- orthorhombic Hf₂Ni₃Al₅ in No. 36, (001) surface plane, NM calculation: r²SCAN surface energy σ 2.1 J/m2